{"compound": "Pt2AuB2", "space_group": "I4/mmm", "method": "DFT-r2SCAN", "electric field gradient V_zz at B [×10²¹ V/m²]": -0.97, "B quadrupolar asymmetry parameter η_Q": 0.00, "B NQCC (absolute value) [MHz]": 0.949, "max. NQR freq. (B) [MHz]": 0.475}
{"compound": "Ti2IrPt", "space_group": "Cmmm", "method": "DFT-r2SCAN", "perceptual lightness L*": 78, "redness (a*)": 2, "CIELAB b* (+ yellow, − blue)": 0.00, "CIELAB chroma": 2}